DFT results

Within r²SCAN, Ga₄AsPSb₂ [No. 166] (2/2 SL) is found to have a computed energy gap of 0.00 eV.
RbBrF [I4/mmm] was studied in M05-2X, where its computed energy gap equals 6.60 eV.
Within HISS, Ti₂TaNb [No. 11] (2/2 SL) is found to have a computed energy gap of 0.00 eV.
LaYAl2O6 [P4/mmm] (2 + 2 superlattice) was studied in GW (G₀W₀@HSE06), where its computed energy gap equals 5.09 eV.
aluminium antimonide [No. 194] was studied in sX-LDA, where its computed energy gap equals 0.00 eV. Experimentally, AlSb (sphalerite, F-43m) has a band gap of 1.6 eV (298 K).
LiMgPdSn-type MnFeCoGa (1/1 SL) was studied in LDA, where its computed energy gap equals 0.00 eV.
Within TASK, PdCuTe2Se2 [P2] (4 + 4 superlattice) is found to have a computed energy gap of 0.00 eV.
Within B1WC, SnPbSb2O4ICl [Cm] (2 + 2 superlattice) is found to have a computed energy gap of 2.73 eV.
Ti₃Ge [No. 223] was studied in LDA, where its computed energy gap equals 0.00 eV.
GdYIn2Al4 [P4/mmm] (1 + 1 superlattice) was studied in PBEsol+SOC, where its computed energy gap equals 0.00 eV.
LiPdCu₆ [No. 129] (2/2 SL) was studied in HSE03+SOC, where its computed energy gap equals 0.00 eV.
Within r²SCAN+rVV10, tin(II) selenide [No. 11] is found to have a computed energy gap of 0.36 eV. Measurements on SnSe (phase not stated) find a band gap of 0.9 eV (indirect, bulk).
Within GW (G₀W₀@r²SCAN), dicopper trioxide [No. 43] is found to have a computed energy gap of 0.88 eV.
HfNbSe₂Te₂ [No. 156] was studied in r²SCAN+rVV10, where its computed energy gap equals 0.00 eV.
CoFe₃PdNi [No. 6] was studied in HSE06, where its computed energy gap equals 0.00 eV.
Pt₂Ni [No. 139] was studied in HSE06, where its computed energy gap equals 0.00 eV.